Computed values

PBEsol ΔSCF on r²SCAN+rVV10 geometries run on pristine surface of amorphous InGaZnO₄, O atom (bonded to H and O; donating an H bond to O) of intact adsorbed H2O2, adsorbed at an areal density of 0.86/nm² (remark: not checked against measurements; one small patch, and a learned potential made the glass; at best metastable, as a reacted form is lower; less sure, as electrons probably drifted into a level that the hole pulls down) finished: core-level O 1s binding-energy shift (relative to O bonded to H and O in gaseous H2O2) = -2.40 eV